DFT results

| formula | system | method | remark | result |
|---|---|---|---|---|
| clean Al(111) | ordered monolayer of the phosphonic acid C6H2F5O3P (R-PO(OH)2 → RPO3H* + ½ H2, R = pentafluorophenyl), 3.63 molecules per nm², 2 per cell | BEEF-vdW on rev-vdW-DF2 geometries | not checked against measurements | work function Φ of the uncoated substrate 4.28 eV |
| gas-phase dissociation As(NEtMe)2(OH) → As(NEtMe)(OH) + NEtMe | - | ωB97M-V//ωB97X-D3(BJ) | not checked against measurements | BDE at 0 K 2.56 eV |
| AlN | Ti_{Al} center, charge 0, spin 1/2, about Cs symmetry, nucleus: Ti with 4 N at 1.96 to 2.06 Å, part of the defect and with the most spin | HSE | transition-metal guests' couplings missed their lab check; much of the isotropic part may be the PAW potential's error; the orbital term is left out, and may be large | isotropic hyperfine parameter a for ⁴⁷Ti 36.4 MHz |
| bixbyite Y2O3(111) with a bridging hydroxyl coverage of 3.1 OH/nm² | reaction O-H* + WF6 → O-WF5* + HF (first ligand exchange), 1.94 nm² cell | ωB97M-V//r²SCAN+rVV10 | not checked against measurements; other bonds change too | reaction energy with both reactants and products at infinite separation -2.36 eV; reaction energy from separated reactants to adsorbed products, before desorption -3.28 eV; desorption energy of the gaseous product 0.92 eV |